{"formula": "orthorhombic Zn2(OH)3Cl", "sg": "Pnma", "xc": "r2SCAN + spin-orbit coupling", "r2SCAN gap with the coupling [eV]": 3.43}